DFT results

La₅AlO₉ (No. 156)
functional: MACE-MPA-0+D3(BJ) (machine-learned potential)
lowest optical-branch frequency at the BZ center (negative for an imaginary mode): -234.9 cm^-1

HfZrTi₂N₄ (No. 160)
functional: PET-OMAD-S (machine-learned potential)
lowest optical-branch frequency at the BZ center (negative for an imaginary mode): 116.0 cm^-1

c-boron nitride, -1.5% uniaxial strain along [111]
functional: GFN1-xTB (tight binding)
lowest optical-branch frequency at the BZ center (negative for an imaginary mode): 1009 cm^-1

PbSnC₂ (No. 156)
functional: GGA-PBEsol
lowest optical-branch frequency at the BZ center (negative for an imaginary mode): 53.29 cm^-1

CdTiCl6, sheet
functional: RPBE
lowest optical-branch frequency at the BZ center (negative for an imaginary mode): 38.96 cm^-1

3R-copper indium oxide, +1% biaxial strain in the (10-10) plane
functional: r2SCAN meta-GGA
lowest optical-branch frequency at the BZ center (negative for an imaginary mode): 120.3 cm^-1

hexagonal gallium(III) phosphide, +1% biaxial strain in the (10-10) plane
functional: GFN1-xTB (tight binding)
lowest optical-branch frequency at the BZ center (negative for an imaginary mode): 73.05 cm^-1

Sn₃Si₇ (No. 119)
functional: PET-OMAD-S (machine-learned potential)
lowest optical-branch frequency at the BZ center (negative for an imaginary mode): 35.87 cm^-1

Ga₂TeSe (No. 160), -2.25% biaxial strain in the (0001) plane
functional: PBE+D3(BJ)
lowest optical-branch frequency at the BZ center (negative for an imaginary mode): 49.06 cm^-1

PtNi4Si5 (P4/mmm)
functional: GGA-PBEsol
lowest optical-branch frequency at the BZ center (negative for an imaginary mode): 24.36 cm^-1

Al2PAs (R3m)
functional: GGA-PBEsol
lowest optical-branch frequency at the BZ center (negative for an imaginary mode): 85.08 cm^-1
average high-frequency dielectric constant: 8.905
zero-frequency electronic refractive index (directional average): 2.984
linear birefringence (e-ray index minus o-ray index): -0.002

LiFeN (No. 186)
functional: MACE-MPA-0 (machine-learned potential)
remark: doubtful: it relaxed to a cell whose proportions differ from the given one's by over 8%
lowest optical-branch frequency at the BZ center (negative for an imaginary mode): 32.09 cm^-1

Mn₂Ni₄AuSi (No. 166)
functional: SevenNet-l3i5 (machine-learned potential)
lowest optical-branch frequency at the BZ center (negative for an imaginary mode): 68.29 cm^-1

LiCrAsCl (No. 156)
functional: MACE-MPA-0 (machine-learned potential)
lowest optical-branch frequency at the BZ center (negative for an imaginary mode): 87.04 cm^-1

β-MoSi2 (P6222), +2% biaxial strain in the (0001) plane
functional: PET-OMat-S (machine-learned potential)
lowest optical-branch frequency at the BZ center (negative for an imaginary mode): 175.0 cm^-1

Mn2SeTe (P-6m2)
functional: PET-OMat-S (machine-learned potential)
lowest optical-branch frequency at the BZ center (negative for an imaginary mode): 109.2 cm^-1